Computed values

(110)-oriented ZrNb₂Mo surface (P4/mmm), slab thickness = 4.6 Å
functional: HSE03
theoretical VBM–CBM gap: 0.00 eV

CuGa2AsTe2 (I-4m2), (100) surface, 10.4 Å film
functional: HSE
theoretical minimum direct band gap: 0.516 eV

V4In2CN (P-3m1), O substituting for C, 1 in 4
functional: SOGGA
remark: doubtful: it includes the strain energy of another functional's geometry
substitution energy E_sub: -1.73 eV

Fe₄Ir₂GaGe (P4̄m2), Sn_Ga defect, 1-in-4 replacement
functional: GGA-PBEsol
density of states N(E) averaged over approximately EF ± 0.4 eV: 0.629 states/eV per atom
spin polarisation of the electronic states near the Fermi level: -20.63 %
total spin magnetic moment of the cell: 38.67 μ_B
maximum spin magnetic moment on a single atom: 2.834 μ_B

ordered Ga₀.₄Al₀.₆Sb₀.₈P₀.₂ (Cm)
functional: GGA-PBEsol
remark: doubtful
conduction-band effective mass: 0.19 mₑ

MnNiN₂ (I4̄2d), Cu_Ni defect, 1-in-8 replacement
functional: r2SCAN+rVV10
density of states N(E) averaged over approximately EF ± 0.4 eV: 0.669 states/eV per atom

MgV₂O₄ (I4₁/amd), Au_Mg defect, 1-in-4 replacement
functional: LDA
remark: not the ground state
density of states N(E) averaged over approximately EF ± 0.4 eV: 0.688 states/eV per atom
spin polarisation of the electronic states near the Fermi level: 75.37 %
total spin magnetic moment of the cell: 14.32 μ_B
maximum spin magnetic moment on a single atom: 1.705 μ_B

(001)-oriented V₃WCr surface (C2/m), slab thickness = 11.7 Å
functional: r²SCAN
mean nearest-neighbour distance: 2.483 Å
height difference between the highest and lowest nuclei in the film: 10.73 Å
closest atom–atom distance: 2.353 Å

ScNiGa4 (P21/m), Pb substituting for Ga (2-fold site), 1 in 16
functional: HSE
substitution energy E_sub: 1.25 eV

Cu₄LaSb₃O₄S₂Se₂ (I4mm)
functional: GGA-PBEsol
formation energy per atom: -1.06 eV atom⁻¹

YZr₃Al₈ (P3m1), Ti_Zr defect (next to 12 Al, 3 Y and 1 Zr), x_Ti = 16.7%
functional: WC
density of states N(E) averaged over approximately EF ± 0.4 eV: 0.450 states/eV per atom

Mg3Pd2In (P4/mmm), (110) surface, 6.6 Å film
functional: r²SCAN
mean nearest-neighbour distance: 2.762 Å
height difference between the highest and lowest nuclei in the film: 4.954 Å
closest atom–atom distance: 2.602 Å

In7GaAs4Sb4 (Pm), Te substituting for As (site 4 of 4), 1 in 8
functional: optB86b-vdW
remark: doubtful: it includes the strain energy of another functional's geometry
substitution energy E_sub: -0.06 eV

Ti₃V₂CN₄ (I4mm)
functional: GGA-PBEsol
density of states N(E) averaged over approximately EF ± 0.4 eV: 0.494 states/eV per atom

Ni5PdGe3 (Amm2)
functional: MACE-MPA-0 (machine-learned potential)
arithmetic mean of the Voigt and Reuss shear moduli: 47.66 GPa
E_VRH: 130.2 GPa
max. Γ phonon freq. (computed cell): 268.8 cm-1
formation energy referenced to the P6̄2m phases of Pd₂Ge and Ni₂Ge: 34.60 meV atom⁻¹
polycrystalline Poisson's ratio ν (Hill average): 0.366
longitudinal wave velocity of the polycrystalline aggregate: 4.981 km/s

Sr₄Ti₄O₁₁ (Pmm2)
functional: r2SCAN+D3(BJ)-ATM
density of states N(E) averaged over approximately EF ± 0.4 eV: 0.242 states/eV per atom
spin polarisation of the electronic states near the Fermi level: 27.09 %
maximum spin magnetic moment on a single atom: 0.263 μ_B

Cu₁₄ZnIn (P4/mmm), neutral Hᵢ defect, 32 atoms/cell
functional: r²SCAN
maximum host-atom displacement Δr_max: 0.057 Å

(112̄0)-oriented Ba₂ZnAl surface (R3m), slab thickness = 6.7 Å
functional: HSE
density of states N(E) averaged over approximately EF ± 0.2 eV: 0.874 states/eV per atom

ZrTe₅ (Cmcm), Co_Zr defect, 1-in-6 replacement
functional: optB88-vdW
remark: doubtful: it includes the strain energy of another functional's geometry
substitution energy E_sub: 4.83 eV

HgTl4S2 (P-1)
functional: GGA-PBEsol
remark: doubtful: it relaxed to a cell whose proportions differ from the given one's by over 8%
volume: 30.5 A^3/atom

SnTeS₄ (P2/m), sheet, thickness of 4 layers
functional: HSE12s
theoretical minimum direct band gap: 1.547 eV

(101̄0)-oriented TaIrCo surface (P6₃/mmc), slab thickness = 14.6 Å
functional: GGA-PBEsol
surface energy: 2.83 J/m²

(110)-oriented Sc₂FePt surface (P4/mmm), slab thickness = 6.7 Å
functional: HSE
theoretical VBM–CBM gap: 0.00 eV

Sc3Ag2Ga4 (C2/m)
functional: BEEF-vdW
remark: doubtful: it includes the strain energy of another functional's geometry
formation energy per atom: -0.43 eV atom⁻¹